DFT results

Within LAK on r2SCAN geometries, an O atom (bonded to 1 In and 2 Ga; 3.48 Å from the defect) at an O vacancy (charge +2; the missing O was bonded to 2 In and 1 Ga; nearest metals In at 1.6 Å, Ga at 2.6 Å, In at 2.6 Å, Ga at 3.1 Å and Ga at 3.6 Å) in non-crystalline In-Ga oxide of metal composition In:Ga = 1:2 (remark: such values missed their lab check; a learned potential made the glass; includes a lasting rearrangement of the glass) is found to have a ¹⁷O quadrupole coupling constant (C_Q) of 4.92 MHz.
An O atom (bonded to 1 Ga and 2 Zn; 3.40 Å from the defect) at interstitial H (charge +1; as a hydroxyl; nearest metals Zn at 2.4 Å, Zn at 2.5 Å, Zn at 2.5 Å, Zn at 2.7 Å and In at 3.2 Å) in In-Ga-Zn oxide (amorphous, 1:1:4 metal atomic ratio) was studied in r2SCAN meta-GGA (remark: such values missed their lab check; a learned potential made the glass; the sign means little, as η is near 1), where its ¹⁷O quadrupole coupling constant (C_Q) equals 5.71 MHz and its EFG asymmetry parameter η equals 0.91.
Within r2SCAN meta-GGA, an O atom (bonded to 3 Ga; 2.92 Å from the defect) at an O vacancy holding one H (charge +1; as H on metal; the missing O was bonded to 1 In and 2 Ga; nearest metals Ga at 1.7 Å, In at 2.2 Å, Ga at 2.8 Å, Ga at 3.0 Å and Ga at 3.3 Å) in non-crystalline In-Ga oxide of metal composition In:Ga = 1:5 (remark: such values missed their lab check; a learned potential made the glass; includes a lasting rearrangement of the glass) is found to have a ¹⁷O quadrupole coupling constant (C_Q) of 4.89 MHz and an EFG asymmetry parameter η of 0.81.
An O atom (bonded to 1 In, 1 Ga and 1 Zn; 3.95 Å from the defect) at interstitial H (charge -1; as a hydroxyl; nearest metals Zn at 2.5 Å, Ga at 2.7 Å, Zn at 2.7 Å, In at 2.9 Å and In at 2.9 Å) in amorphous In-Ga-Zn oxide (In:Ga:Zn = 2:1:3) was studied in LAK on r2SCAN geometries (remark: such values missed their lab check; a learned potential made the glass; it may ionize in a larger cell; metals trap two of the electrons, and in HSE06 such forms are almost never as stable as charge +1; includes a lasting rearrangement of the glass), where its ¹⁷O quadrupole coupling constant (C_Q) equals 3.77 MHz.
An O atom (bonded to 4 In at 2.10 to 2.26 Å) in amorphous In-Zn oxide (In:Zn = 5:1) (defect-free, quenched sample 7) was studied in r2SCAN with semicore states (remark: such values missed their lab check; a learned potential made the glass), where its ¹⁷O quadrupole coupling constant (C_Q) equals 2.59 MHz.
Within LAK on r2SCAN geometries, an O atom (bonded to 4 In; 2.34 Å from the defect) at interstitial H (charge +1; as a hydroxyl; nearest metals In at 2.5 Å, In at 2.6 Å, In at 2.6 Å, In at 3.0 Å and In at 3.4 Å) in amorphous In2O3 (remark: such values missed their lab check; a learned potential made the glass; the sign means little, as η is near 1) is found to have a ¹⁷O quadrupole coupling constant (C_Q) of -1.18 MHz.
Within HSE06 on r2SCAN geometries, an O atom (bonded to 1 In, 1 Ga and 2 Zn; 3.92 Å from the defect) at an O vacancy (charge 0; the missing O was bonded to 1 In and 2 Zn; nearest metals Zn at 1.9 Å, Zn at 2.0 Å, Ga at 2.7 Å, In at 2.7 Å and Zn at 3.5 Å) in In-Ga-Zn oxide (amorphous, 1:1:2 metal atomic ratio) (remark: such values missed their lab check; a learned potential made the glass) is found to have a ¹⁷O quadrupole coupling constant (C_Q) of -3.10 MHz.
An O atom (bonded to 1 In, 1 Ga and 2 Zn; 2.88 Å from the defect) at an O vacancy (charge +2; the missing O was bonded to 2 Ga and 1 Zn; nearest metals Ga at 1.9 Å, Zn at 2.1 Å, Ga at 2.6 Å, Ga at 3.2 Å and Zn at 3.3 Å) in amorphous In-Ga-Zn oxide (In:Ga:Zn = 1:3:2) was studied in HSE06 on r2SCAN geometries (remark: such values missed their lab check; a learned potential made the glass), where its ¹⁷O quadrupole coupling constant (C_Q) equals 2.85 MHz.